Computed values

[Hg(CH$_{2}$N$_{5}$)$_{2}$(H$_{2}$O)$_{2}$] dissolved in water (distorted seesaw, singlet, ligand bound by 2 ring N; ligand, in any protonation state: 5-aminotetrazolate) was studied in B3LYP-D4/C-PCM with no outer waters, where its bond distance from Hg to the endocyclic N atom of the ligand equals 2.049 Å, its d$_{min}$(Hg–OH2) equals 2.730 Å and its longest Hg–O(aqua) distance equals 2.784 Å.